Calculated properties

| Formula | Symmetry | System | Method | Remark | Mean electron effective mass [m_e] |
|---|---|---|---|---|---|
| bayerite H3AlO3 | P21/c | biaxial ε∥ = -2%, (100) plane | PBE+D3 | - | 0.43 |
| TiSnPt2S8 | C2/m | biaxial ε∥ = +1.2%, (001) plane | GFN1-xTB (tight binding) | doubtful: it relaxed to a cell whose proportions differ from the given one's by over 8% | 1.00 |